compound, space group, theory, result
Pt7Ag3, No. 38, r²SCAN, formation energy from the elements 0.02 eV per atom
Sr2CaPt4Ga3, No. 115, r²SCAN, imaginary dielectric function ε2 (interband only) at 3 eV 9.6; imaginary dielectric function ε2 (interband only) at 5 eV 5.3
BaScPuO6, P-31c, r²SCAN+U, valence band edge splitting ΔEv between spin channels 0.07 eV; opposite-spin conduction band edge above the CBM 0.22 eV
Y3ThRu4, No. 166, r²SCAN, DOS at the Fermi level 0.46 per eV per atom
CdFeSnO4, No. 74, r²SCAN+U, n(Cd 4d) per atom summed over filled states 9.9; occupied Cd 4d band centre relative to EF -8.22 eV; n(Fe 3d) per atom summed over filled states 6.1; occupied Fe 3d band centre relative to EF -3.34 eV; n(Sn 5s) per atom summed over filled states 0.7; occupied Sn 5s band centre relative to EF -8.03 eV
Ta2MnCoIr2Zn2, No. 115, r²SCAN, wavelength of the reflectance dip 620 nm; reflectance R(λ_dip) 47 %
NaCuCl3, No. 2, r²SCAN+rVV10, theoretical band gap Eg 1.23 eV
Na2PbTcCl8, P2/m, r²SCAN+rVV10, formation energy from the elements -1.47 eV per atom